{"compound": "In2SeS", "system": "sheet", "method": "HSE06@PBE", "remark": "doubtful", "ionization energy [eV]": 6.6}